Calculated properties

According to r2SCAN+D3(BJ), In3GaTe2Se2 (R3m) (+2.25% shear strain between [1-100] and [11-20]) has an average nearest-neighbor distance ⟨d_NN⟩ of 2.690 Å, a distance from selenium to the closest atom in its first coordination shell of 2.556 Å and a d_max from Se to its first coordination shell of 2.668 Å.
At the r2SCAN level, tetragonal SnSiGe2 (P-4m2, #115) ((001) biaxial strain, ε_∥ = -2.25%, ε_⊥ = 0) shows an average nearest-neighbor distance ⟨d_NN⟩ of 2.446 Å, a distance from silicon to the closest atom in its first coordination shell of 2.403 Å and a d_max from Si to its first coordination shell of 2.403 Å.
At the r2SCAN level, monoclinic RhMo (P2_1/m, #11) (keeping the TaRh lattice) shows an average nearest-neighbor distance ⟨d_NN⟩ of 2.667 Å and an avg. NN distance at the Mo site (12 neighbors) of 2.822 Å.
At the r2SCAN level, Mg4SeTe3 (I-42m) (+1.6% biaxial strain in the (001) plane, other dimensions held) shows an average nearest-neighbor distance ⟨d_NN⟩ of 2.703 Å, a distance from magnesium to the closest atom in its first coordination shell of 2.632 Å and a d_max from Mg to its first coordination shell of 2.835 Å.